DFT results

TASK gives an O vacancy with added H near the interface of amorphous HfO2 on amorphous SiO2 (1.5 Å into the amorphous SiO2 from interface 1) (remark: one site in one model; shallow levels aren't counted; the passivant doesn't stay bonded at the defect; the defect moves or rebonds away from this site; includes a wider rearrangement of the stack; its depth differs with its charge) an energetically favored charge state with the Fermi level at the top of the valence band of amorphous HfO2 of 3 e and a stable charge state at the CBM of amorphous HfO2 of -1 e.